Calculated properties

| compound | case | functional | remark | energy change from the stoichiometric interface (relative to O2 and F2 at 0 K, uncorrected) [eV per O replaced] |
|---|---|---|---|---|
| short-circuited TiN(111)/HfO<sub>2</sub>(001)/TiN(111) capacitor with a polar Pca2_1 film and Ti-terminated electrodes | 8 cation planes thick, rock-salt TiN strained to fit the film, abrupt single-domain model, polarization counted from cubic fluorite, with 1/2 O removed and 1/2 F added for each outermost cation at its top interface, polarized away from the top interface | RPBE on r²SCAN+rVV10 geometries | not checked against measurements; includes any change in the interface's reconstruction | 0.81 |